| compound | method | remark | ΔE_seg (reference: most stable solute site in bulk W, negative = segregation favored) [eV] |
|---|---|---|---|
| Ni diffusion along the Σ9 (114)[1-10] symmetric tilt grain boundary in bcc W | r²SCAN | this method missed its lab check | -1.69 |